First-principles data

polar orthorhombic (Pca21) ZrO2 with Sc on 6.25% of the cation sites and W on 3.12% of the cation sites, no applied stress, one quasirandom Zr29Sc2WO64 supercell, single-domain homogeneous reversal by way of the T phase (P4_2/nmc) | r2SCAN+rVV10 | cell volume per cation at the saddle point: 33.91 Å^3 | calculated Eg (at the transition state): 3.23 eV